Computed values

Formula & Case & Theory & Remark & Bader charge on the attacked Sr atom [e] & q_Bader(leaving O) [e] & Atoms-in-molecules (AIM) net charge of the molecule's nitrogen [e] & q_Bader(transferred H) [e] \\
\hline
a-SrTiO3 & reaction Sr-O + NH3 → Sr-NH2 + H-O of one molecule with one Sr-O bond, at one 2.54 Å bond picked for a low transition state, with the attacked Sr bonded to 6 O, and the leaving O to 1 Ti and 3 Sr at angles of 98°, 109° and 133° to the bond, in the product & r2SCAN+rVV10 & a learned potential made the glass; other bonds change too; the attacked bond doesn't fully break & 1.62 & -1.39 & -1.43 & 0.60 \\